Cu3ZrTe4 (P-43m) / r2SCAN+rVV10 / density of electronic states at ε_F 0.74 per eV per atom